Simulation summary

We ran r2SCAN on rhombohedral Ca3Pd7Au2 (R-3m) and found that its mean Bader charge (Ca) is 1.43 e, its mean Bader charge (Pd) is -0.48 e and its mean Bader charge (Au) is -0.46 e.
When orthorhombic BaZn2(BO3)2 (P2_12_12_1) is calculated with r2SCAN, the hole mass (along a) is 9.3 m_e, the hole mass (along c) is 27 m_e and the hole mass (along b) is 39 m_e.